formula	symmetry	functional	remark	BaV2MoO8–SrV2MoO8 mixing energy (P-3m1 endmembers as reference) [meV/atom]
ordered Ba0.5Sr0.5V2MoO8	C2/m	PBEsol	doubtful: the cell and its end members may not have kept one structure	0.764